Calculated properties

La3ScS6 (R-3) / a fit to the RPA's screening (on r2SCAN's bands) / range-separation parameter: 1.24 Å⁻¹
Cu2Ga2Se3S (C2) / a fit to the RPA's screening (on r2SCAN's bands) / range-separation parameter: 1.24 Å⁻¹
Y3Al5O12 garnet / a fit to the RPA's screening (on r2SCAN's bands) / range-separation parameter: 1.43 Å⁻¹
RbAlF4 (P-62m) / a fit to the RPA's screening (on r2SCAN's bands) / range-separation parameter: 1.46 Å⁻¹